When Cd4HgS2Se3 in #160 is calculated with GGA-PBEsol (remark: without LO-TO splitting), the highest zone-center phonon is 281 cm⁻¹.